Calculated properties

At the LAK on r2SCAN geometries level, the O atom (of those within 4 Å) whose 1s level changes most at an O vacancy holding one H (charge +1) in a-In–Ga–Zn–O with cation ratio In:Ga:Zn = 1:1:4 (remark: such values missed their lab check; a learned potential made the glass; some sites include a lasting rearrangement of the glass) shows an average absolute ¹⁷O quadrupole coupling constant C_Q for 12 sites of 2.74 MHz, a ¹⁷O NMR quadrupolar coupling magnitude abs(C_Q), lowest of 12 sites of 1.00 MHz, a ¹⁷O NMR quadrupolar coupling magnitude abs(C_Q), highest of 12 sites of 5.19 MHz, a standard deviation (1σ) of the magnitude of the ¹⁷O quadrupolar coupling constant C_Q over 12 sites of 1.32 MHz, a mean absolute ¹⁷O NQCC (C_Q) for the 3 sites with a first coordination shell of 1 Ga and 3 Zn of 2.92 MHz and a mean absolute ¹⁷O NQCC (C_Q) for the 3 sites with a first coordination shell of 2 In and 2 Zn of 2.26 MHz.